When Sb₂(SO₄)₃ (R3̄) is calculated with r²SCAN shifted to the HSE06 gap, the real part of the refractive index at 589 nm with the electric field perpendicular to c is 1.77 and the index of refraction for c-polarized light (589 nm) is 1.69.
We ran DFT (r2SCAN) on MnPdAu2 (P4/mmm) and found that its Im ε_inter at ħω = 3 eV is 13 and its Im ε_inter at ħω = 5 eV is 4.9.
When Y₂FeCo₃Si₄ (P4̄m2) is calculated with DFT (r2SCAN), the E_form is -0.70 eV per atom.
We ran DFT (r2SCAN) on Mg₃Pd₂Ga₂ (R3̄m) and found that its ħω_p (intraband, unscreened) is 6.30 eV, its minimum Drude plasma frequency over polarization directions is 2.69 eV, its lowest plasmon energy is 13.98 eV, its plasmonic figure of merit −ε′/ε″ at 633 nm is 0.41, its solar energy absorption of an opaque layer is 31 % and its daylight transmission at 10 nm thickness is 27 %.
We ran r²SCAN+rVV10 on BS₂ (P2₁/c) and found that its n-type DOS effective mass is 2.3 m₀, its CB effective density of states at room temperature is 8.9e+19 cm⁻³, its E_CB2 − E_CB1 is 0.00 eV, its mh is 2.9 m₀, its mdh* is 4.5 m₀ and its Nv at room temperature is 2.4e+20 cm⁻³.
We ran DFT (r2SCAN) on RbSrPO₄ (P2₁/m) and found that its E_form is -2.84 eV per atom.
We ran DFT (r2SCAN) on LaY₂Ag₂ (Cmcm) and found that its Vzz at the La nucleus is 6.90 ×10²¹ V/m², its EFG asymmetry parameter η at the La site is 0.48, its magnitude of the La quadrupole coupling constant is 34.4 MHz and its highest nuclear quadrupole resonance frequency of lanthanum is 7.19 MHz.
When NiCu₅ (Cm) is calculated with DFT (r2SCAN), the E_form is 0.03 eV per atom.